Task: estimate the r2SCAN meta-GGA result for NbSi8TiV2 [Pmm2].
Answer: density of states within about 0.4 eV of the Fermi level 0.461 states/eV per atom